DFT results

DD-r2SCAN predicts that interstitial C in monoclinic HfO2 (P21/c) (net spin 1 μB at charge +1 and 0 μB at charge 0) (remark: such values missed their lab check) has an emission FWHM at 0 K for electron capture in charge state +1 of 0.60 eV. r2SCAN meta-GGA predicts that Os incorporated on the Si sublattice in 4H-SiC (on the quasi-cubic site of Si, net spin 1 μB at charge +1 and 0 μB at charge 0, in a metastable form at charge 0) (remark: such values missed their lab check) has an emission FWHM at 0 K for electron capture in charge state +1 of 0.33 eV and a PL FWHM (0 K, hole capture, initial charge 0) of 0.33 eV. HSE06 hybrid DFT predicts that Si incorporated on the N sublattice in gallium nitride (GaN) (net spin 0 μB at charge +3 and 1 μB at charge +2) (remark: it has rearranged away from the named sites; one charge is never the lowest (negative U); the same atoms are lower as another defect; such values missed their lab check) has an emission FWHM at 0 K for electron capture in charge state +3 of 0.37 eV and a PL FWHM (0 K, hole capture, initial charge +2) of 0.36 eV. r2SCAN meta-GGA gives an interstitial Tc atom in Si (net spin 0 μB at charge +1 and 1 μB at charge 0) (remark: such values missed their lab check) an emission FWHM at 0 K for electron capture in charge state +1 of 0.05 eV and a PL FWHM (0 K, hole capture, initial charge 0) of 0.05 eV. DD-r2SCAN predicts that Pb on Si's site in beta-Si3N4 (P63/m) (net spin 0 μB at charge 0 and 1 μB at charge -1) (remark: one charge is never the lowest (negative U); such values missed their lab check) has an emission FWHM at 0 K for electron capture in charge state 0 of 0.60 eV and a PL FWHM (0 K, hole capture, initial charge -1) of 0.61 eV.